{"compound": "NpKRb2F8", "space_group": "I-4m2", "method": "r²SCAN+U", "formation energy [eV per atom]": -3.4}
{"compound": "Ca4NF5", "space_group": "Immm", "method": "DFT (r2SCAN)", "formation energy [eV per atom]": -3.4}
{"compound": "Ce3CdAlS7", "space_group": "P63", "method": "DFT (r2SCAN)", "formation energy [eV per atom]": -1.9}
{"compound": "PtCuY2Ba2O8", "space_group": "Pnma", "method": "DFT (r2SCAN)", "formation energy [eV per atom]": -2.6}
{"compound": "ScHfCr4", "space_group": "F222", "method": "DFT (r2SCAN)", "formation energy [eV per atom]": 0.2}
{"compound": "VNi7", "space_group": "P-6m2", "method": "DFT (r2SCAN)", "formation energy [eV per atom]": 0.0}
{"compound": "Rb3IO4", "space_group": "Imm2", "method": "DFT (r2SCAN)", "formation energy [eV per atom]": -1.2}
{"compound": "Ir4RuTi5", "space_group": "P4/mmm", "method": "DFT (r2SCAN)", "formation energy [eV per atom]": -0.9}
{"compound": "Ag2CsPSe4", "space_group": "I222", "method": "r²SCAN+rVV10", "formation energy [eV per atom]": -0.5}
{"compound": "GaZnPtRh", "space_group": "Pmmm", "method": "DFT (r2SCAN)", "formation energy [eV per atom]": -0.7}
{"compound": "ScPbNaCl6", "space_group": "P-31c", "method": "r²SCAN+rVV10", "formation energy [eV per atom]": -2.1}
{"compound": "TiMnKCl6", "space_group": "C2/c", "method": "r²SCAN+U+rVV10", "formation energy [eV per atom]": -1.9}
{"compound": "Ba6Cu3N5", "space_group": "P42mc", "method": "DFT (r2SCAN)", "formation energy [eV per atom]": -0.5}
{"compound": "SrAsH", "space_group": "R3m", "method": "DFT (r2SCAN)", "formation energy [eV per atom]": -0.9}
{"compound": "Pd13Si2", "space_group": "P-1", "method": "DFT (r2SCAN)", "formation energy [eV per atom]": -0.3}
{"compound": "CoNi2", "space_group": "P-3m1", "method": "DFT (r2SCAN)", "formation energy [eV per atom]": 0.0}
{"compound": "YCuGe", "space_group": "P63/mmc", "method": "DFT (r2SCAN)", "formation energy [eV per atom]": -0.8}
{"compound": "In2AgLa", "space_group": "Cmcm", "method": "DFT (r2SCAN)", "formation energy [eV per atom]": -0.5}
{"compound": "La2YSb3", "space_group": "Immm", "method": "r²SCAN+rVV10", "formation energy [eV per atom]": -1.5}
{"compound": "AuPdCa2As2", "space_group": "P-6m2", "method": "DFT (r2SCAN)", "formation energy [eV per atom]": -1.0}
{"compound": "NbMgO3F", "space_group": "C2/m", "method": "DFT (r2SCAN)", "formation energy [eV per atom]": -3.2}
{"compound": "Ru4Zr3Hf", "space_group": "R-3m", "method": "DFT (r2SCAN)", "formation energy [eV per atom]": -0.8}
{"compound": "Cs3Y2NpS6", "space_group": "C2/m", "method": "r²SCAN+rVV10", "formation energy [eV per atom]": -2.1}
{"compound": "Cu2NiMn3P6O24", "space_group": "P1", "method": "r²SCAN+U", "formation energy [eV per atom]": -2.0}